Calculated properties

In the lab, HfO2 (phase not stated) shows a band gap of 5.8 eV (approximate value). HSE06 gives rutile hafnium oxide a theoretical band gap of 5.63 eV.

HSE06 predicts that C16H12BrNO5S (P-1) has a theoretical band gap of 3.50 eV.

r2SCAN gives Ba3PuNb2O9 (P-3m1) a theoretical band gap of 0.00 eV.

HSE06 gives InAlCl4 (Pnma) a theoretical band gap of 4.84 eV.

HSE06 predicts that Cs2AuNbS4 (Fddd) has a theoretical band gap of 2.53 eV.

HSE06 gives NiTi(PO4)2 (P21/m) a theoretical band gap of 4.18 eV.

r2SCAN gives Cd2(AsO4)F (C2/c) a theoretical band gap of 2.52 eV.

HSE06 gives NaZn2AlSe4 (I-42m) a theoretical band gap of 2.71 eV.